N on O's site near the interface of amorphous SiO2 on amorphous InGaZnO4 (6.5 Å into the amorphous InGaZnO4 from interface 1, at a site bonded to 1 Ga + 1 In + 1 Zn) was studied in HSE06 (remark: one site in one model; shallow levels aren't counted; includes a wider rearrangement of the stack; a lower state of another sort isn't counted; a more oxidized form may be more stable), where its stable charge with the Fermi level at the VBM of amorphous InGaZnO4 equals 5 e and its stable charge with the Fermi level at the CBM of amorphous InGaZnO4 equals -1 e.
defect complex of C_O and F near the interface of amorphous Al₂O₃ on amorphous InGaZnO₄ (1.2 Å into the amorphous InGaZnO4 from interface 1) was studied in HISS (remark: one site in one model; shallow levels aren't counted; a nearby site is lower; a lower state of another sort isn't counted; includes a wider rearrangement of the stack; its depth differs with its charge), where its stable charge with the Fermi level at the VBM of amorphous InGaZnO4 equals 5 e and its stable charge with the Fermi level at the CBM of amorphous InGaZnO4 equals 3 e.